Simulation summary

Crystal	Space group	Case	Theory	Typical nearest-neighbour Mg–Mg separation [Å]	Typical separation of Mg from its nearest Sc neighbour [Å]	Typical separation of Mg from its nearest Al neighbour [Å]	Typical nearest-neighbour Sc–Sc separation [Å]	Typical separation of Sc from its nearest Al neighbour [Å]	Typical nearest-neighbour Al–Al separation [Å]
ScAl3	Pm-3m, No. 221	randomly distributed Mg_Al substitutional defects, 8% of Al sites, equivalent to 5.8 per 100 total lattice sites	DFT (PBEsol)	3.32	2.94	2.89	4.04	2.86	2.87